DFT results

## monoclinic ordered SnS0.5Se1.5 (Pm), under uniaxial strain of +0.8% in the [001] direction
PBE+D3(BJ) results
longest S–neighbour distance in the first coordination sphere: 2.622 Å
average transverse strain: -0.256 %

## HgF2 (Fm-3m)
MACE-MPA-0 (machine-learned potential) results
Voigt–Reuss–Hill shear modulus: 12.47 GPa
aggregate Young's modulus Y (VRH): 35.82 GPa
C11: 139.2 GPa
C12: 72.39 GPa
C44: 5.50 GPa